DFT results

Crystal & Case & Theory & Result \\
\hline
bare InP (001) slab with a mixed-dimer 2×4 reconstruction & reaction SiH4(g) → SiH3* + H* (dissociative adsorption; SiH3 goes to the P atom and H to the In atom) at the two atoms of one dimer (bare In and bare P), 2.77 nm² cell & r2SCAN+rVV10 & Si-P distance at the transition state (a bond that the reaction forms) 2.52 Å; H-In distance at the transition state (a bond that the reaction forms) 1.93 Å; Si-H distance at the transition state (a bond that the reaction breaks) 1.70 Å; lower bound on the transition state's imaginary frequency 342 cm-1 \\
clean Si(001)-2x1 & reaction Si2H6(g) → Si2H5* + H* (dissociative adsorption; Si2H5 goes to the P atom and H to the Si atom) at the two atoms of one dimer (bare Si and bare P), 2.36 nm² cell & r2SCAN+rVV10 & Si-P distance at the transition state (a bond that the reaction forms) 2.84 Å; H-Si distance at the transition state (a bond that the reaction forms) 1.60 Å; Si-H distance at the transition state (a bond that the reaction breaks) 1.74 Å; lower bound on the transition state's imaginary frequency 148 cm-1 \\